Formula	Space group	System	expt.	Method	Calculated energy band gap [eV]
TaWSe4	P-6m2	+1.5% uniaxial strain along [11-20], other dimensions held	-	rev-vdW-DF2	0.00
Ti4SiAl3	Cmmm, orthorhombic	-	-	optB88-vdW	0.00
alpha-cristobalite SiO2	P43212	-	SiO2 (phase not stated): band gap = 9.0 eV (300 K)	PBE0	8.06
Hf3GeO8	P-4m2, tetragonal	-	-	HSE06@PBE	2.55